DFT results

tantalum nickel telluride TaNi2Te3 (space group P2_1/m) by r²SCAN+rVV10 -> formation energy per atom -0.38 eV/atom
yttrium beryllium oxide Y2Be2O5 (space group Pc) by r²SCAN -> formation energy per atom -3.27 eV/atom